Simulation summary

aqueous [Fe(C5H5N)(H2O)5]³⁺, octahedral, sextet, ligand bound by 1 ring N; ligand, in any protonation state: pyridine by B3LYP-D4/C-PCM with no outer waters -> O–H bond length of the H with the most positive partial charge 0.974 Å, vibrational ZPE 564.6 kJ mol⁻¹, Fe coordination number 6
aqueous [Au(C2H5NO2)(OH)(H2O)2]²⁺, square planar, singlet, ligand bound by 1 amine N, protonated at carboxyl O; ligand, in any protonation state: glycinate by B3LYP-D4/C-PCM with no outer waters -> O–H bond length of the H with the most positive partial charge 0.978 Å, vibrational ZPE 391.2 kJ mol⁻¹, Au coordination number 4
aqueous [Ga(HO2)(H2O)5]²⁺ ion, octahedral, singlet, ligand bound by 1 O, protonated at O; ligand, in any protonation state: peroxide by B3LYP-D4/C-PCM with no outer waters -> O–H bond length of the H with the most positive partial charge 0.974 Å, vibrational ZPE 375.0 kJ mol⁻¹, Ga coordination number 6
aqueous [Al(HCO3)(OH)(H2O)4]⁺, octahedral, singlet, ligand bound by 1 O, protonated at O; ligand, in any protonation state: carbonate by B3LYP-D4/C-PCM with no outer waters -> O–H bond length of the H with the most positive partial charge 0.972 Å, vibrational ZPE 377.2 kJ mol⁻¹, Al coordination number 6
aqueous [Ni(NH2OH)2(H2O)4]²⁺ ion, octahedral, triplet, ligand bound by 2 amine N, protonated at O on N ×2; ligand, in any protonation state: hydroxylamine by B3LYP-D4/C-PCM with no outer waters -> O–H bond length of the H with the most positive partial charge 0.971 Å, vibrational ZPE 488.3 kJ mol⁻¹, Ni coordination number 6
aqueous [Fe(NH2OH)2(H2O)4]²⁺ ion, octahedral, quintet, ligand bound by 2 O on N, protonated at amine N ×2; ligand, in any protonation state: hydroxylamine by B3LYP-D4/C-PCM with no outer waters -> O–H bond length of the H with the most positive partial charge 0.971 Å, vibrational ZPE 484.5 kJ mol⁻¹, Fe coordination number 6
[TaCl2(OH)4]⁻ anion in water, octahedral coordination, spin singlet by B3LYP-D4/C-PCM with no outer waters -> O–H bond length of the H with the most positive partial charge 0.970 Å, vibrational ZPE 138.4 kJ mol⁻¹, Ta coordination number 6
aqueous [In(C2H4NO2)(H2O)4]²⁺ ion, octahedral, singlet, ligand bound by 1 amine N and 1 carboxyl O; ligand, in any protonation state: glycinate by B3LYP-D4/C-PCM with no outer waters -> O–H bond length of the H with the most positive partial charge 0.974 Å, vibrational ZPE 443.0 kJ mol⁻¹, In coordination number 6
aqueous [Cr(C2H8N2)(H2O)4]³⁺, octahedral, quartet, ligand bound by 2 amine N; ligand, in any protonation state: ethylenediamine by B3LYP-D4/C-PCM with no outer waters -> O–H bond length of the H with the most positive partial charge 0.974 Å, vibrational ZPE 573.8 kJ mol⁻¹, Cr coordination number 6
aqueous [PtCl3(OH)3]²⁻, octahedral, singlet by B3LYP-D4/C-PCM with no outer waters -> O–H bond length of the H with the most positive partial charge 0.971 Å, vibrational ZPE 114.1 kJ mol⁻¹, Pt coordination number 6
aqueous [Ru(C5H7O2)(H2O)4]²⁺ ion, octahedral, doublet, ligand bound by 2 carbonyl O; ligand, in any protonation state: acetylacetonate by B3LYP-D4/C-PCM with no outer waters -> O–H bond length of the H with the most positive partial charge 0.974 Å, vibrational ZPE 565.1 kJ mol⁻¹, Ru coordination number 6
[Cr(OH)4(H2O)2]⁻ anion in water, six-coordinate octahedral, total spin 3/2 by B3LYP-D4/C-PCM with no outer waters -> O–H bond length of the H with the most positive partial charge 0.971 Å, vibrational ZPE 259.7 kJ mol⁻¹, Cr coordination number 6